First-principles data

1. Eu₂SiO₄(001) surface (P2₁/c, #14): r2SCAN work function 2.66 eV
2. MgCu2-type Zn₂Zr(211) surface: r2SCAN work function 3.96 eV